DFT results

Crystal, Space group, Case, Theory, Result
La2MgMoO6, "P21/c, monoclinic", -, r2SCAN+U, compression modulus 155 GPa
CaNi5Pt42, "C2/m, monoclinic", -, DFT-r2SCAN, calculated band gap 0.00 eV
Cs6WO4TeF2, "F-43m, cubic", -, r2SCAN+rVV10, cell volume per atom 30.6 Å3/atom
HgMoO4, "C2/c, monoclinic", V_O[0] defect, r2SCAN+U, change in total supercell magnetisation on introducing a vacancy 0.00 μB